When HfAuIn (P-6m2) is calculated with DFT-PBEsol, the formation energy from the elements is -0.3 eV per atom. We ran r²SCAN+rVV10 on CrAu8 (I4/mmm) and found that its density of states N(E) averaged over approximately EF ± 0.4 eV is 0.321 states/eV per atom, its electron spin polarization in an energy window around EF is 0.66 % and its maximum spin magnetic moment on a single atom is 3.978 μB. When monoclinic Ni1 S4 Zr2 (010) (#8) (7.3 Å thick film) is calculated with DFT (LDA), the IP is 4.8 eV. We ran r²SCAN+D3(BJ)+SOC on a 2D sheet of rhombohedral Ac1 Br1 F1 I1 (#160) (layer number N = 1) and found that its effective mass of electrons is 0.61 mₑ. When a 2D sheet of trigonal H2 S2 Sr1 (#164) (N = 2 layers) is calculated with rVV10, the EA is 1.8 eV. When tetragonal Ge2 La1 Pd1 Zn1 (#119) is calculated with PET-OMAD-S (machine-learned potential), the volume is 19 Å^3/atom. We ran r²SCAN+rVV10 on monoclinic As1 Ga1 In1 N1 (010) (#8) (3.7 Å thick film) (remark: doubtful: it includes the strain energy of another functional's geometry) and found that its γ_surf is 0.4 J/m^2. We ran DFT-r2SCAN on tetragonal Pt1 Rh1 Ti1 Zn1 (#119) and found that its density of states N(E) averaged over approximately EF ± 0.4 eV is 0.341 states/eV per atom. We ran PBEsol+D3 on P_Se in a sheet of S4 Se2 Sn3 (P doping level: 25%) (remark: doubtful) and found that its work function Φ is 6.3 eV. We ran DFT-r2SCAN on monoclinic ordered Cd0.8Hg0.2S0.4Se0.6 (#8) and found that its a-axis lattice constant is 22.22 angstrom, its lattice parameter b is 4.279 angstrom, its lattice parameter c is 6.038 angstrom, its density ρ is 5.720 g/cm3, its average distance from each atom to its closest neighbor is 2.583 angstrom and its conventional unit cell angle β is 105.8 degrees. We ran MS1 on Sb_Bi (8-fold site) in tetragonal Bi3 Cu1 Hf2 (#115) (1 of 12 replaced) (remark: doubtful: it includes the strain energy of another functional's geometry) and found that its substitution energy is -0.6 eV. We ran DFT-PBEsol on D024 ZrPd3 (0001) (6.9 Å thick film) and found that its density of states N(E) averaged over approximately EF ± 0.2 eV is 0.358 states/eV per atom.